Simulation summary

We ran HSE06 on monoclinic Zn2HgAsI3 in Pm and found that its lattice parameter a is 7.226 Å, its unit-cell parameter b is 4.481 Å, its c-axis lattice parameter is 7.706 Å, its density is 5.237 g cm⁻³, its nearest-neighbor distance averaged over all atoms is 2.563 Å and its lattice angle β of the conventional cell is 90.50 deg.

When monoclinic dibismuth tetroxide (BiO2) in C2/c is calculated with r2SCAN, the frequency of the lowest Γ-point optical mode (negative values denote imaginary frequencies) is 55.77 cm⁻¹.